BPSG oxide with atomic ratios B/Si = 3/14 and P/Si = 2/14 (simulation cell Si₂₈B₆P₄O₇₅), reaction P=O + NH3 → P(NH2)-OH of one molecule with one P=O bond, minimum over the sampled bonds of this type; PBE0-D3(BJ) on r2SCAN+rVV10 geometries (remark: barely checked against measurements; the glass is a bond-switching model; probably about 0.2 eV too low, to judge by coupled cluster on molecules); ETS (vs. free gas + empty glass): 0.97 eV
Au, substitutional Sc atom; RPBE (remark: the same calculation in PBEsol missed its lab check); one third of the trace of the isotropic elastic dipole tensor, Tr(P)/3 (positive if the defect expands the lattice): 1.3 eV
gaseous NiCl2(cod), name: dichloro(1,5-cyclooctadiene)nickel; ωB97X-D3(BJ); charge on the Ni atom from Hirshfeld population analysis (HPA): 0.30 e; Hirshfeld atomic charge of each Cl: -0.34 e; Hirshfeld charge on the 1,5-cyclooctadiene ligand: 0.37 e; net Hirshfeld spin population at the Ni site: 1.68; Hirshfeld ρs per Cl atom: 0.09; Hirshfeld spin population on the 1,5-cyclooctadiene ligand: 0.13
a-InGaZnO₄ (low density, 5.24 g/cc), O atom (neighbours Ga at 1.81 Å (which has 4 O), Ga at 1.89 Å (4 O), In at 2.19 Å (6 O); 2.63 Å from the defect) at an O vacancy (charge +1; the missing O was bonded to 2 Ga and 1 Zn; nearest metals Ga at 1.8 Å, Ga at 1.8 Å, Zn at 2.2 Å, Ga at 3.2 Å and In at 3.4 Å); HSE06 on r2SCAN geometries (remark: a learned potential made the glass; this form is never the stable one in HSE06); local s spin magnetization inside the PAW sphere: 0.006 electrons; spin-up minus spin-down p occupancy of the atom's PAW sphere: 0.048 electrons
amorphous gallium-zinc oxide (1:2 Ga:Zn), O atom (bonded to 1 Ga and 2 Zn; 3.56 Å from the defect) at an O vacancy (charge +2; the missing O was bonded to 1 Ga and 2 Zn; nearest metals Zn at 2.5 Å, Zn at 2.5 Å, Ga at 2.9 Å, Ga at 3.1 Å and Ga at 3.4 Å); r2SCAN (remark: such values missed their lab check; a learned potential made the glass; includes a lasting rearrangement of the glass); C_Q (e²qQ/h) of ¹⁷O: 5.29 MHz; asymmetry parameter of the nuclear quadrupole interaction: 0.63
gas-phase diatomic NBr dissociating to N + Br; PBE0-D3(BJ)//ωB97X-D3(BJ) (remark: not checked against measurements); bond dissociation energy (BDE) at 0 K: 2.37 eV
gas-phase dissociative ionization e⁻ + AlMe(OSiH3) → AlMe + SiH3O⁺ (rearranged) + 2 e⁻; CCSD(T)//ωB97X-D3(BJ) (remark: not checked against measurements); reaction threshold energy from thermochemistry at 0 K: 10.44 eV
zinc-blende SiC, Si vacancy, 3C polytype, charge +1, spin 1/2, about C2v symmetry, nucleus: C with 4 Si at 1.89 to 1.90 Å, 5.43 Å from the atom with the most spin, mean of 4 alike; HSE06 (remark: a lower, rearranged state exists; the state is in doubt; may be spin-contaminated); isotropic HFCC for ¹³C: -9.06 MHz; dipolar ¹³C hyperfine coupling constant T (A∥ = a_iso + 2T): -1.48 MHz; local spin population from Voronoi analysis: -0.012 electrons; integrated s spin density inside the atomic PAW sphere: -0.001 electrons; site-projected net spin of p character (PAW sphere): -0.006 electrons
Ce-doped monoclinic Hf₀.₂₅Zr₀.₇₅O₂ (P21/c) with 3.12% of cation sites substituted, fully relaxed, single Zr₂₄Hf₇CeO₆₄ SQS; r2SCAN+rVV10; effective coordination number of Ce: 6.7; mean bond length around Ce: 2.249 Å; effective coordination number of Zr: 6.7; mean bond length around Zr: 2.143 Å; effective coordination number of Hf: 6.7; mean bond length around Hf: 2.131 Å
ferroelectric orthorhombic HfO₂, interstitial O, lowest-energy structure taken separately for each charge; DD-r2SCAN (remark: not checked against measurements); trace of the relaxation volume tensor for q = -2, EF at the VBM: 7.6 Å3; relaxation volume (charge state -2, electron reservoir at the CBM): 4.0 Å3; dE_f/dε_∥ ((001) biaxial strain, tension positive, charge state -2, EF = E_VBM): -19 meV/%; linear coefficient of E_f(ε) for uniaxial stress in the [100] direction, ε > 0 in tension, charge state -2, εF at the VBM: 33 meV/%
amorphous SiO₂ surface with OH at an areal density of 4.1 nm⁻², O atom (in H2HfO2; bonded to H and Hf; one of 2 alike) of the adsorbed product of the step O-H* + O-Hf(OH)3* → (O)2Hf(OH)2* + H2O (earlier: HfCl4 binds at O-H and loses Cl as HCl, then H2O replaces the grafted group's Cl with OH, releasing HCl (three times)), θ = 0.69 nm⁻²; HSE06 ΔSCF on r2SCAN+rVV10 geometries (remark: its lab check passed, but had no case like this; one small patch, and a learned potential made the glass; the surface is metastable, as it has a lower form; the product may have lower forms); O 1s XPS peak position on a binding-energy scale zeroed at the adsorbate-free surface's vacuum level and calibrated with one measured line: 537.94 eV; O 1s relative binding energy (substrate line set to zero): -0.23 eV
Ti(OiPr)4 adsorbed on bare W(110), coverage 0.67 per nm², intact; r2SCAN+rVV10; net charge of the adsorbed species by Bader partitioning: -0.77 e; adsorption-induced work function change: -1.38 eV